{"formula": "ordered Sr0.75Ca0.25O", "sg": "#65", "xc": "DFT (PBEsol)", "mean electronic relative permittivity": 3.879, "long-wavelength refractive index (mean over directions)": 1.970}
{"formula": "double perovskite strontium aluminum tantalate", "xc": "G0W0+BSE", "binding energy of the lowest direct exciton [eV]": 0.734, "refractive index at 589 nm with excitons": 2.076}